Formula & Space group & Case & Method & Remark & Result \\
\hline
In-Ga-O in the amorphous phase (In:Ga at. ratio 2:1) & - & metal with a share of the trapped electrons at an O vacancy (charge 0) & r2SCAN & such values missed their lab check; a learned potential made the glass; some sites may ionize in a larger cell; some sites aren't minima in HSE06; some sites include a lasting rearrangement of the glass & ⁷¹Ga QCC magnitude (C_Q), avg. of 16 sites where the metal is Ga 16.4 MHz; lowest gallium-71 quadrupolar coupling magnitude C_Q across 16 sites where the atom is gallium 9.1 MHz; largest magnitude of the ⁷¹Ga quadrupole coupling constant C_Q over 16 sites where the metal is Ga 29.7 MHz; 1σ dispersion of the absolute quadrupole coupling constant C_Q of gallium-71 over 16 sites occupied by gallium 5.6 MHz; mean abs. C_Q(⁷¹Ga), 12 GaO_3 sites 15.5 MHz; mean abs. C_Q(⁷¹Ga), 4 GaO_4 sites 19.2 MHz \\
interstitial hydrogen close to the interface of a-HfO2 on 1L WSe2 & - & site in a-HfO2 at 5.6 Å from interface no. 2, bound to 1 O in the +1 state and to 3 Hf in the -1 state & HSE06+D3(BJ) & one site in one model & net magnetic moment (spin only) in charge state +1 0.00 μ_B; nearest-neighbor distance of the H atom, to O, charge state +1 0.968 angstrom; intrinsic atomic orbital (IAO) partial charge of H in charge state +1 0.35 e \\
ZrO2:Ho (Pca2₁, 12.5% cation-site substitution, 3.12% of O sites vacant for charge balance) & - & zero stress, one Zr28Ho4O62 special quasirandom structure (SQS) & r2SCAN & not checked against measurements; a more distorted form of the stress-free polar phase is lower & mean electronic dielectric constant 4.85 \\
monoclinic ZrO2 & P21/c & interstitial N, net spin 0 μB at charge -1 and 1 μB at charge -2 & r2SCAN & one charge is never the lowest (negative U); this method missed its lab check & (2-/1-) thermodynamic transition level above the valence band edge 3.59 eV; (2-/1-) thermodynamic transition level below the conduction band edge 0.56 eV \\
the gas-phase oxidative addition Ru(PhEt) + Cl2 → Ru(PhEt)Cl2 & - & PhEt: ethylbenzene & collision theory for hard spheres 5 Å across & not checked against measurements; no saddle was found, and the real rate may be far lower; needs a change of spin, so may be far slower; may be far slower at low pressure & log10 of the upper-bound rate coefficient in cm³/(molecule·s) at the high-pressure limit (HPL) for the singlet route at 100 °C -9.5; log10 of the upper-bound rate coefficient in cm³/(molecule·s) at the high-pressure limit (HPL) for the singlet route at 200 °C -9.5; log10 of the upper-bound rate coefficient in cm³/(molecule·s) at the high-pressure limit (HPL) for the singlet route at 300 °C -9.4; log10 of the upper-bound rate coefficient in cm³/(molecule·s) at the high-pressure limit (HPL) for the singlet route at 400 °C -9.4 \\
gas-phase dissociative ionization e⁻ + Sc(NMe2)2(OH) → Sc(NMe2)(OH)⁺ + NMe2 + 2 e⁻ & - & - & CCSD(T)//ωB97X-D3(BJ) & not checked against measurements & thermodynamic threshold (T = 0 K) 9.49 eV \\
zinc-blende GaP & F-43m & Mg on Ga's site next to Zn on Ga's site, charge -1, spin 1/2, about Cs symmetry, nucleus: P with 2 Ga at 2.32 Å, 1 Zn at 2.36 Å and 1 Mg at 2.52 Å, with the most spin & DD-PBE0 on HSE06 geometries & probably depends on the cell's size; the isotropic part lacks core polarization & isotropic ³¹P hyperfine coupling constant 40.1 MHz; anisotropic part of the ³¹P hyperfine tensor, (A∥ − a_iso)/2 92.3 MHz \\
β-phase Si3N4(0001) at coverages of 6.0 NH2 nm⁻² and 6.0 NH nm⁻² & - & reaction N-H* + SnMe4 → N-SnMe3* + CH4 (first ligand exchange), simulation cell of area 1.50 nm² & transition-state theory on r2SCAN+rVV10 & this method missed its lab check on barriers & log_10 k(100 °C) for barrier crossing by the adsorbed reactant (k in s⁻¹) -11.9; log_10 k(200 °C) for barrier crossing by the adsorbed reactant (k in s⁻¹) -7.0; log_10 k(300 °C) for barrier crossing by the adsorbed reactant (k in s⁻¹) -3.8; log_10 k(400 °C) for barrier crossing by the adsorbed reactant (k in s⁻¹) -1.6 \\
amorphous oxide with a metal composition of In:Ga:Zn = 5:1:6 & - & In atom (bonded to 5 O at 2.07 to 2.29 Å), defect-free quenched configuration #5 & LAK on r2SCAN geometries & such values missed their lab check, which had only other elements; a learned potential made the glass & ¹¹⁵In quadrupolar coupling constant C_Q -241 MHz \\
extra O atom at an interstitial site near the amorphous HfO2/amorphous SiO2 interface & - & site in a-SiO2 at 4.0 Å from interface no. 1, bound to 2 O in the +2 state and to 3 Hf in the -2 state & HSE06 & one site in one model; shallow levels aren't counted; the defect moves or rebonds away from this site; its depth differs with its charge & equilibrium charge state for EF = E_VBM of a-HfO2 2 e; q(EF = E_CBM), a-HfO2 -2 e \\
an O vacancy with added F near the interface of Al2O3 on cation-terminated In0.5Ga0.5As(001) & - & 0.1 Å into the In0.5Ga0.5As from interface 1, the upper cation-terminated (001) face of In0.5Ga0.5As against Al2O3 & HSE06 & one site in one model; this method missed its lab check & A_iso(115In) of the atom with the highest spin population, q = 0 5793.3 MHz \\
tetragonal (P42/nmc) Hf0.5Zr0.5O2 with Se on 1.56% of the anion sites & - & stress-free, one quasi-random Hf16Zr16O63Se cell & LDA & the same calculation in r2SCAN+rVV10 missed its lab check; the tetragonal cell is distorted, and is tetragonal only on average & energy relative to the polar o-phase (Pca2_1) 49.9 meV per formula unit \\
anatase TiO2 & I4_1/amd & Ti-site Ni (NiTi), total magnetic moment 1 μB for q = +1 and 0 μB for q = 0 & HSE06 & the same atoms are lower as another defect & ΔQ (+1/0) 2.58 amu^½ Å; largest shift in atomic position between the relaxed +1 and 0 charge states 0.28 angstrom \\
transition state of the gas-phase reaction HfCpCl3 + Si(OCH3)(OSiH3)3 → Hf(CH3O)Cl3 + Si(OSiH3)3(cyclo[CHCHCHCHCH]) & - & singlet path; second reactant: a molecular model of a methoxy group; surface modeled: silica & ωB97X-D3(BJ) & another of the model's groups binds in the highest saddle, which may lie too low & Mayer bond order (MBO) of the Hf–C bond being broken 0.80; Hf–O Mayer bond order (forming bond) 0.49 \\
monoclinic HfO2 & P2_1/c & Ba–Ta defect pair (BaHf–TaHf), spin-polarized, total moment 1 μB at charge state 0 and 0 μB at charge state -1, not the lowest-energy structure but a metastable one at charge state -1 & HISS & one charge is never the lowest (negative U); the host also self-traps holes; from an extrapolated curve; such barriers missed their lab check, and real ones can be far lower & classical activation energy for hole capture at charge -1, from the CC diagram 0.06 eV \\
hydrogen-transfer step CH3OH* + Me-amd* → CH3O* + HMe-amd* over Co(0001) & - & HMe-amd: N,N'-dimethylacetamidine, Me-amd: N,N'-dimethylacetamidinate & r2SCAN+rVV10//rev-vdW-DF2 & the same calculation in rev-vdW-DF2 missed its lab check & activation energy relative to the separately adsorbed reactants 0.19 eV \\
SiC & P6_3mc & substitutional Mo on the Si site at the C core of the vacancy Frank partial, 4H, 1/4[0001] Burgers vector, ⟨11-20⟩ line, (0001) fault, lowest core configuration found, one defect per 12.3 Å of dislocation line & r2SCAN & this method missed its lab check in Si & segregation energy to the dislocation with EF at VBM + 0.57 eV, sign chosen so that positive means attraction 2.25 eV; segregation energy to the dislocation with EF at VBM + 1.74 eV, sign chosen so that positive means attraction 2.35 eV \\
non-crystalline Al2O3 carrying 7.2 OH per nm² of surface & - & surface Al atom (bonded to 4 O, and to O of the adsorbate; 1.8 Å below the adsorbate-free surface's top heavy atom) beside intact adsorbed BuPO3H2, coverage 0.45 × 10¹⁴ cm⁻² & r2SCAN+rVV10 & one small patch, and a learned potential made the glass; the surface is metastable, as it has a lower form & Al-O bond length (min) 1.83 angstrom; longest Al–O bond 1.99 angstrom; distance from surface Al to the bonded O atom of the adsorbate 1.85 angstrom \\
Ga-Zn-O in the amorphous phase (Ga:Zn at. ratio 1:1) & - & Zn atom (bonded to 5 O; to 4 O without the defect; 3.72 Å from the defect) at an O vacancy (charge +2; the missing O was bonded to 2 Ga and 1 Zn; nearest metals Zn at 2.1 Å, Ga at 2.1 Å, Ga at 2.5 Å, Ga at 3.1 Å and Ga at 3.7 Å) & HSE06 on r2SCAN geometries & such values missed their lab check; a learned potential made the glass; includes a lasting rearrangement of the glass & ⁶⁷Zn NQCC (C_Q) 18.8 MHz \\
a (001) superlattice of perovskite CaTiO3 and CaHfO3 & - & 1 and 1 cation planes in turn, stress-free, space group P21 & HSE06 on r2SCAN+rVV10 geometries & not checked against measurements & theoretical energy band gap 4.18 eV \\
gaseous Sb(CF3)Cl2 & - & name: dichloro(trifluoromethyl)antimony & G0W0@ωB97X-D3(BJ)//ωB97X-D3(BJ) & not checked against measurements & vertical ionization energy from occupied level 8 (counted from the HOMO, degenerate levels as one) 15.4 eV; vertical ionization energy from occupied level 9 (counted from the HOMO, degenerate levels as one) 16.0 eV; vertical ionization energy from occupied level 10 (counted from the HOMO, degenerate levels as one) 17.0 eV; vertical ionization energy from occupied level 11 (counted from the HOMO, degenerate levels as one) 17.8 eV; vertical ionization energy from occupied level 12 (counted from the HOMO, degenerate levels as one) 20.2 eV; vertical ionization energy from occupied level 13 (counted from the HOMO, degenerate levels as one) 20.3 eV \\
O* + HF* → F* + OH* on Rh(100) & - & - & optB88-vdW//rev-vdW-DF2 & not checked against measurements & reaction energy with each species adsorbed separately -0.54 eV \\
one F atom on unsupported pristine monolayer WSe2 in the 1H phase & - & - & RPBE-D3(0) on r2SCAN+rVV10 geometries & r2SCAN+rVV10 missed the one such barrier measured; the atom probably desorbs more easily than it passes; partly strain, at r2SCAN+rVV10's lattice constant & activation barrier for migration from the landing site through the 2D layer 3.44 eV \\
ZnInGaO4 & R3m & As on In's site, ordered model, charge +2, no free-carrier scattering, 1e20 defects/cm³ & r2SCAN + T-matrix and Boltzmann transport & this method missed its lab check on dopants that give free carriers; the defect's scattering is probably a little low; the real, disordered material conducts heat much less well & average defect scattering rate of 0.5 THz phonons from the force-constant difference alone 0.022 ns⁻¹; average defect scattering rate of 1 THz phonons from the force-constant difference alone 0.32 ns⁻¹; average defect scattering rate of 1.5 THz phonons from the force-constant difference alone 1.6 ns⁻¹; average defect scattering rate of 2 THz phonons from the force-constant difference alone 4.9 ns⁻¹ \\